Computed values

Ba2BiTaO6 (space group Pmm2), -3% uniaxial strain along [010] by rSCAN (remark: doubtful) → direction-averaged hole mass m$_h$ (harmonic mean) 1.078 m_e
As$_4$N$_6$O (space group Pnnm) by r2SCAN (remark: doubtful) → direction-averaged hole mass m$_h$ (harmonic mean) 2.152 m_e
GeSi$_5$ (space group P2/c), +2% biaxial strain in the (001) plane by MS2 → direction-averaged hole mass m$_h$ (harmonic mean) 0.238 m_e, elastic strain energy 8.804 meV per atom, average in-plane stress (tensile positive) 3.419 GPa
Al$_3$InSbAs$_3$ (space group P3m1) by r2SCAN → direction-averaged hole mass m$_h$ (harmonic mean) 0.248 m_e
UAg$_2$O$_4$ (space group I4/mmm) by PBEsol → direction-averaged hole mass m$_h$ (harmonic mean) 1.127 m_e, arithmetic mean of the Voigt and Reuss shear moduli 25.85 GPa, E$_{Hill}$ 72.03 GPa, C11 176.7 GPa, C12 79.71 GPa
S2As2O9 (space group P21/c) by LDA → direction-averaged hole mass m$_h$ (harmonic mean) 2.520 m_e
KBe2BO3F2 (space group R32) by SCAN (remark: doubtful) → direction-averaged hole mass m$_h$ (harmonic mean) 2.595 m_e
Mn$_2$HfCa$_3$O$_9$ (space group P$\bar{3}$m1), on the lattice of Sr3HfMn2O9 by rSCAN → direction-averaged hole mass m$_h$ (harmonic mean) 1.326 m_e, maximum local spin moment 2.740 μ_B
B$_5$AlN$_4$P$_2$ (space group R3), -1% biaxial strain in the (0001) plane by r2SCAN → direction-averaged hole mass m$_h$ (harmonic mean) 0.746 m_e, elastic strain energy 4.057 meV per atom, average in-plane stress (tensile positive) -7.029 GPa
AlInIr$_2$Ti$_2$Mg$_2$ (space group P$\bar{4}$m2), -1% biaxial strain in the (001) plane by WC → direction-averaged hole mass m$_h$ (harmonic mean) 0.690 m_e
Y$_2$MgTe$_4$ (space group R$\bar{3}$m) by r2SCAN+D3(BJ) → direction-averaged hole mass m$_h$ (harmonic mean) 0.621 m_e, arithmetic mean of the Voigt and Reuss shear moduli 18.50 GPa, E$_{Hill}$ 46.08 GPa, C11 72.33 GPa, C12 19.39 GPa
PtZrS$_4$ (space group P2/m), +2% biaxial strain in the (100) plane, other dimensions held by LDA (remark: doubtful) → direction-averaged hole mass m$_h$ (harmonic mean) 0.702 m_e